{"formula": "BaTa₂O₆ (barium tantalum oxide)", "sg": "P-31m", "case": "(0001) in-plane biaxial strain of +1.6%", "xc": "HSE06", "theoretical E_gap [eV]": 5.64, "experimental value": "unstrained BaTa2O6 (orthorhombic): band gap = 4.1 eV"}
{"formula": "In₂Ga₂SSe₃", "sg": "Cm", "xc": "HSE06+D3", "theoretical E_gap [eV]": 1.59}
{"formula": "CdZn₅STe₅", "sg": "Cm", "xc": "LAK", "theoretical E_gap [eV]": 1.44}
{"formula": "RbK₂InCl₄ (rubidium potassium indium chloride)", "sg": "P2/m", "case": "(001) in-plane biaxial strain of -0.75%", "xc": "HISS", "theoretical E_gap [eV]": 4.59}